DFT results

monoclinic Pu4SrO12 [C2/m, #12] was studied in r2SCAN+U, where its E above hull equals 168 meV atom⁻¹ and its mass per unit volume equals 7.25 g cm⁻³.